Q: What does r²SCAN+rVV10 give for RbBiCo2O6 (space group C2/m)?
A: The mean atomic volume is 15 Å^3/atom.

Q: What does PBEsol+DMFT at 600 K with a fixed double counting give for MnFeBeB (space group Pmc21) (double counting: fixed, kelvin: 600)?
A: The proportion of states on the magnetic ions at the poorer edge of the DMFT band gap, defined as 0 if the gap is absent or set by a broad band is 0.0 %.

Q: What does r²SCAN+U give for Mn2SiO5 (space group C2/c)?
A: The magnetic moment is 1.0 μ_B/atom.

Task: estimate the r2SCAN result for CaGd4O10B2 (space group P-1).
Answer: density 6.10 g/cc, formation energy with respect to competing phases 48 meV/atom and atomization energy per atom 6.86 eV atom⁻¹

Q: What does HSE06 give for NaLiBe2F6 (space group C2/c)?
A: The computed bandgap is 10.3 eV.

Task: estimate the r²SCAN+rVV10 result for TcReCl8 (space group P2).
Answer: mean atomic volume 24 Å^3/atom

Task: estimate the DD-r²SCANH with spin-orbit coupling result for HfTiO4 (space group I41/amd).
Answer: computed bandgap 6.1 eV
As measured, HfTiO4 (orthorhombic, Pbcn) has an optical gap of 3.42 eV (film, as deposited, indirect allowed transition, XPS Hf:Ti 0.48:0.52, optical absorption).

Task: estimate the r2SCAN result for BrF5 (space group I4).
Answer: mean atomic volume 15 Å^3/atom

Q: What does r2SCAN give for Ga2HfSe4 (space group P-3m1)?
A: The mean atomic volume is 26 Å^3/atom.

Q: What does r2SCAN give for La2SeS2 (space group Pnma)?
A: The density is 5.32 g/cc and the formation energy with respect to competing phases is -5 meV/atom.

Q: What does r2SCAN give for IrRhCo4Ta2 (space group P4/mmm) (remark: the magnetic order is undecided)?
A: The magnetic moment is 0.4 μ_B/atom.

Task: estimate the PBE result for Au2YbNa (space group Cmcm).
Answer: magnetic moment 0.0 μ_B/atom

Task: estimate the r²SCAN+rVV10 result for NiNa2C2 (space group P-3m1).
Answer: mean atomic volume 16 Å^3/atom

Task: estimate the r²SCAN+rVV10 result for Zn5ClO31N9 (space group P1).
Answer: modulus of rigidity (G) 10 GPa and modulus of elasticity 26 GPa

Task: estimate the r2SCAN result for Mn3Ir3Ge2B (space group P-62m) (species: O2).
Answer: energy released on O2 uptake 7.96 eV per molecule and O2 uptake by weight in the first reaction step 2.7 %

Task: estimate the r²SCAN+U result for Fe3Li2TeO8 (space group C2/m).
Answer: magnetic moment 0.0 μ_B/atom

Task: estimate the r2SCAN result for Zr3Ca2Li5N7 (space group R3m).
Answer: mean atomic volume 12 Å^3/atom

Task: estimate the r²SCAN+rVV10 result for Ti3KCl6 (space group P-31m).
Answer: density 2.69 g/cc, formation energy with respect to competing phases 100 meV/atom and atomization energy per atom 4.13 eV atom⁻¹

Task: estimate the r2SCAN result for PdRhSi (space group Pnma).
Answer: magnetic moment 0.0 μ_B/atom

Q: What does DD-r²SCANH with spin-orbit coupling give for BaNaAs (space group P6_3mc)?
A: The computed bandgap is 1.5 eV.

Task: estimate the r²SCAN+U result for MnCsCl3 (space group P6_3/mmc).
Answer: magnetic moment 0.0 μ_B/atom

Q: What does r2SCAN give for MgCoGa2 (space group Pnma)?
A: The formation enthalpy is -0.2 eV atom⁻¹.

Task: estimate the HSE06 result for Rb5I3BrCl (space group Imm2).
Answer: computed direct band gap 4.87 eV

Task: estimate the HSE06 result for PdNaPS4 (space group I4/mcm).
Answer: computed direct band gap 2.54 eV